Simulation summary

| Crystal | Space group | Functional | Result |
|---|---|---|---|
| tetragonal intermetallic FeRu2Al3 | P4/mmm, tetragonal | r2SCAN | Ru–Al nearest-neighbor distance 2.52 angstrom; Fe–Al nearest-neighbor distance 2.59 angstrom |
| Cu10Te4S13 | Cm | HSE06 | computed minimum direct band gap 1.55 eV; computed Eg^SOC 1.23 eV; computed Eg^dir (with SOC) 1.51 eV |
| tetragonal intermetallic Ti2NbNi | P4/mmm, tetragonal | r2SCAN | interband imaginary permittivity ε″ at 0.5 eV 92; interband imaginary permittivity ε″ at 0.75 eV 71; interband imaginary permittivity ε″ at 1 eV 56; interband imaginary permittivity ε″ at 1.25 eV 38; interband imaginary permittivity ε″ at 1.5 eV 27; interband imaginary permittivity ε″ at 2 eV 20 |
| monoclinic dipotassium imidodisulfonate (K2NHS2O6) | C2/c, monoclinic | r2SCAN | average Bader volume of K 19.4 Å³; average Bader volume of N 12.7 Å³; average Bader volume of H 2.7 Å³; average Bader volume of S 3.9 Å³; average Bader volume of O 17.4 Å³ |
| monoclinic intermetallic Sr2ZnSn3 | Cm, monoclinic | r2SCAN | main component Vzz of the EFG tensor at Zn 6.65 ×10²¹ V/m²; quadrupole asymmetry parameter for zinc 0.19; absolute value of eQV_zz/h at the zinc nucleus 19.6 MHz; frequency of the uppermost Zn NQR line 5.85 MHz |
| rhombohedral intermetallic Pd5Zn | R32, rhombohedral | r2SCAN | interband imaginary permittivity ε″ at 0.5 eV 88; interband imaginary permittivity ε″ at 0.75 eV 52; interband imaginary permittivity ε″ at 1 eV 36; interband imaginary permittivity ε″ at 1.25 eV 31; interband imaginary permittivity ε″ at 1.5 eV 27; interband imaginary permittivity ε″ at 2 eV 20 |
| Sm2Fe3Si5 | P4/mnc | r2SCAN | Sm 5d projected DOS at the Fermi level (states/eV per Sm atom) 0.18; Fe 3d projected DOS at the Fermi level (states/eV per Fe atom) 0.43; Si 3p projected DOS at the Fermi level (states/eV per Si atom) 0.082 |
| orthorhombic intermetallic Ca2Ag5Al5 | Pmmm, orthorhombic | r2SCAN | interband imaginary permittivity ε″ at 3 eV 12; interband imaginary permittivity ε″ at 5 eV 4.8 |
| orthorhombic lanthanum copper tin nitride (LaCu2SnN) | Cmcm, orthorhombic | r2SCAN | cell volume per atom 18 Å3/atom |
| CsNaAsCl6 | P312 | r2SCAN+rVV10 shifted to the HSE06 gap | n∞ 1.81; optical permittivity ε_opt 3.26; n at 589 nm 1.94; optical anisotropy Δn in the long-wavelength limit 0.034; optical birefringence at 589 nm 0.101; direct absorption onset at α = 1 μm⁻¹ 1.05 eV |
| tetragonal silver gold germanide (Ag3Au4Ge) | I4/mmm, tetragonal | r2SCAN | CIE 1976 lightness 87; CIELAB a* -2; yellowness (b*) 5; C* 5 |
| triclinic LiCrV(P2O7)2 | P1, triclinic | r2SCAN+U shifted to the HSE06 gap | computed E_onset − Eg 0.18 eV; direct absorption onset at α = 10 μm⁻¹ 3.80 eV; direct-transition absorption coefficient α(589 nm) 0.00 per μm; ideal solar cell efficiency for a 0.5 μm thick absorber with direct absorption only 8.1 % |